Q: What does r2SCAN give for the pyrochlore Gd2Ge2O7(2 1 1) surface?
A: The ionization potential is 5.7 eV.

Task: estimate the r2SCAN+U+rVV10 result for the (0 0 1) facet of triclinic Fe15O16 (iron oxide) (space group P-1).
Answer: ionization potential 4.6 eV